| formula | space group | functional | bulk modulus K [GPa] | experiment |
|---|---|---|---|---|
| ZnTe2O5 | Pbcn | r2SCAN | 71 | - |
| Pd | Fm-3m | PBE | 168 | bulk modulus 184 GPa (fcc) |
| PdNi2ZnSb4 | P2/m | MACE-MPA-0 (machine-learned potential) | 90 | - |
| Mg2CdZnO4 | P3m1 | LDA | 126 | - |
| Mn3Co6Ga2Ge | P-3m1 | MACE-MPA-0 (machine-learned potential) | 177 | - |
| Al3BP4 | P-43m | LDA | 104 | - |
| perovskite SrTaNO2 | I4/mcm | PBEsol | 191 | - |
| Pt2CoRuSi4 | Pm | PET-OMat-S (machine-learned potential) | 187 | - |